Pb_Zr (site 1 of 2) in TaZr4Hf3N8 (R-3m) (on 1 of 8 sublattice sites) was studied in r²SCAN, where its density of states within about 0.4 eV of the Fermi level equals 0.335 states/eV per atom.
Within PBEsol, AlCoY2 (P4/mmm) is found to have a density of states within about 0.4 eV of the Fermi level of 0.609 states/eV per atom, a spin polarisation near the Fermi level of 0.95 % and a largest spin moment on one atom of 0.869 μB.